Computed values

| compound | system | theory | remark | d_TS(Ni-N), breaking bond [Å] | net QTAIM charge on the adsorbate in the transition state [e] | ZPE correction to E_a,fwd [eV] |
|---|---|---|---|---|---|---|
| reaction Ni(Me-amd)* → Ni* + Me-amd* on Si-terminated NiSi2(111) precovered with 15.6 Ni per nm² | 1.15 nm² cell, Me-amd: N,N'-dimethylacetamidinate | rev-vdW-DF2 | the saddle has no imaginary mode on a rigid slab | 2.97 | -0.62 | 0.00 |